DFT results

crystal	space group	functional	formation energy [eV per atom]
Rb3K2AgBiSb	R3m, #160	HSE	-0.4